When Ba31YO31N (R3m) is calculated with r2SCAN0, the density ρ is 6.05 g cm⁻³ and the formation energy with respect to competing phases is 27 meV/atom. We ran r²SCAN on Li2VB4 (R-3m) and found that its bulk modulus B0 is 78 GPa. When Sn3Ta7O20 (C2/c) is calculated with r²SCAN, the largest atom-resolved magnetic moment is 0.21 μB, the net magnetization is 0.03 T and the absolute value of the spin polarization at EF is 34 %. When Ca2NbSbO7 (Ima2) is calculated with r²SCAN, the electron self-trapping energy is 0.37 eV and the separation between the self-trapped electron level and the bottom of the conduction band is 1.15 eV.